the (110) tetragonal TaNiO4 surface (No. 109) (11.6 Å thick) was studied in hybrid DFT (HSE06), where its valence band maximum below the vacuum level equals 8.82 eV. Within DFT-PBEsol, the (010) monoclinic HgCd5O6 surface (No. 12) (15.0 Å thick) is found to have an electron work function of 4.85 eV. Within DFT (r2SCAN), monoclinic Fe2P2O7 (No. 12) is found to have a maximum site-projected spin moment of 3.587 μB. Within v2-sregTM, As substituting for In in InTe (Fm-3m) (3.7% As) (remark: doubtful) is found to have a density of states within about 0.4 eV of the Fermi energy of 0.460 states/eV per atom. Within DFT (r2SCAN), the (100) surface of Ta3Mo8 (C2/m) (11.3 Å film) is found to have a density of states within about 0.2 eV of the Fermi energy of 0.732 states/eV per atom. Within DFT-PBEsol, a (100) thin film of VLaO3 (thickness: approx. 8 Å) (remark: not the ground state) is found to have an electron work function of 3.32 eV. The (11-20) surface of BaSiF6 (R-3m) (14.4 Å film) was studied in DFT (r2SCAN), where its conduction band minimum below the vacuum level equals 0.93 eV. Within WC, the (001) orthorhombic NiTaB surface (No. 63) (7.6 Å thick) (remark: doubtful: it includes the strain energy of another functional's geometry) is found to have a γ_surf of 3.42 J m-2. Mg on the In site (Mg_In) in tetragonal In2Pd9La (No. 123) (1-in-4 replacement) was studied in PET-MAD-S 1.6 (machine-learned potential), where its ΔE_sub equals 0.07 eV. the (100) tetragonal RhZr4Ge surface (No. 97) (9.8 Å thick) was studied in r²SCAN+SOC, where its density of states within about 0.2 eV of the Fermi energy equals 1.083 states/eV per atom. Within vdW-DF2, tetragonal Ni2CoMoSi5 (No. 119) is found to have a density of states within about 0.2 eV of the Fermi energy of 0.427 states/eV per atom. Within SCAN+rVV10, Ti on the Mo site (Ti_Mo) in 2H-MoTe2 (1-in-8 replacement) (remark: doubtful: it includes the strain energy of another functional's geometry) is found to have a ΔE_sub of -0.51 eV. Within HISS, the (010) monoclinic Ba2N2At surface (No. 15) (4.4 Å thick) (remark: doubtful: it includes the strain energy of another functional's geometry) is found to have a γ_surf of 0.40 J m-2. MgZn3Bi2Sb2N8 (P1) was studied in DFT (r2SCAN), where its average electron effective mass equals 0.69 m_0. A neutral In-site vacancy (V_In) (site 1 of 2) in orthorhombic Ga3In2BAs6 (No. 25) (24-atom cell, μi = μi(pure element)) was studied in BEEF-vdW (remark: doubtful: it includes the strain energy of another functional's geometry), where its energy of formation equals 1.39 eV. Within r²SCAN-L, the (110) tetragonal Ga5Ni4Ru surface (No. 123) (6.2 Å thick) is found to have an electron work function of 4.71 eV. Br substituting for S in Pt2AgS4 (I41/amd) (1 in 16) was studied in DFT-PBEsol, where its density of states within about 0.4 eV of the Fermi energy equals 0.429 states/eV per atom. tetragonal ZnHgMg2S4 (No. 121) was studied in DFT-PBEsol, where its E_form equals -0.95 eV per atom. The (11-20) surface of MgZnIn (P-6m2) (13.9 Å film) was studied in mTASK (remark: doubtful), where its electron work function equals 3.75 eV. Within DFT-PBEsol, the (010) orthorhombic Pd5V surface (No. 65) (22.8 Å thick) is found to have an electron work function of 4.77 eV. Within DFT (r2SCAN), a (11-20) thin film of Al2CoTi (thickness ≈ 8 Å, indices referred to the ordered cell, Ga substituted for the outermost Al) (remark: doubtful: the run may have ended in a false, metastable or unconverged electronic or spin state) is found to have an electron work function of 3.76 eV. monoclinic Zn2RuLa4 (No. 12) was studied in PET-OMAD-S (machine-learned potential), where its lowest zone-center optical phonon frequency (negative if imaginary) equals 37.10 cm⁻¹. Within SevenNet-l3i5 (machine-learned potential), VCoNi2Si5 (Imm2) is found to have an E_form of -0.41 eV per atom. monoclinic Au3K2CsC6 (No. 12) was studied in DFT-PBEsol (remark: doubtful: it relaxed to a cell whose proportions differ from the given one's by over 8%), where its mh* (harmonic average over directions) equals 0.700 m_0 and its enthalpy of mixing ΔH_mix from the P4/mmm end members CsAuC2 and KAuC2 equals 11.84 meV/atom. A neutral Sc vacancy in ScTi2Co3 (P4/mmm) (24-atom cell, from the pure elements) was studied in MACE-MPA-0 (machine-learned potential), where its energy of formation equals 2.60 eV. Within DFT (r2SCAN), orthorhombic NiPt3AgFe5 (No. 25) (remark: doubtful: it includes the strain energy of another functional's geometry) is found to have an E_form of -0.13 eV per atom. the (100) monoclinic Ag2SbF8 surface (No. 12) (10.0 Å thick) was studied in DFT-PBEsol, where its γ_surf equals 0.15 J m-2. Within hybrid DFT (HSE06), a neutral Mo-on-Ta antisite in TaMo7 (P4/mmm) (32-atom cell, Ta-rich) (remark: doubtful: it includes the strain energy of another functional's geometry) is found to have an energy of formation of 0.72 eV. the (001) monoclinic Mo2Ta5 surface (No. 12) (7.2 Å thick) was studied in hybrid DFT (HSE06), where its electron work function equals 3.70 eV. Within hybrid DFT (HSE06), the (010) monoclinic WNbHf2C4 surface (No. 12) (4.7 Å thick) is found to have a calculated energy band gap of 0.00 eV. The (11-20) surface of wurtzite MgS (P63mc) (6.0 Å film) was studied in r²SCAN+D4 (remark: doubtful: it includes the strain energy of another functional's geometry), where its γ_surf equals 0.75 J m-2. A neutral N-site vacancy (V_N) (site 2 of 5) in orthorhombic Mo4TaN5 (No. 38) (50-atom cell, μi = μi(pure element)) was studied in DFT (r2SCAN), where its energy of formation equals 0.24 eV.